DFT results

Chevrel-phase SrMo₆Se₈, W_Mo defect, 1 in 12 | mBEEF (remark: doubtful: it includes the strain energy of another functional's geometry) | energy of substitution 0.5 eV